formula, system, method, remark, isotropic HFCC of ²⁹Si [MHz], ²⁹Si anisotropic hyperfine parameter b (with A∥ = a + 2b) [MHz]
4H-CSi, "niobium incorporated on the silicon sublattice, 4H polytype, charge 0, spin 1/2, on the quasi-cubic site of Si, about C1 symmetry, nucleus: Si with 4 C at 1.86 to 1.90 Å, 3.22 Å from the atom with the most spin", r2SCAN on HSE06 geometries, not fully relaxed; the isotropic part lacks core polarization, -38.4, -1.64
Si, "germanium–tellurium defect pair (Ge_Si–Te_Si), charge +1, spin 1/2, about C3v symmetry, nucleus: Si with 4 Si at 2.36 Å, 4.47 Å from the atom with the most spin, mean of 3 alike", HSE06, probably depends on the cell's size; sensitive to the k-mesh; the isotropic part lacks core polarization, -15.2, 0.10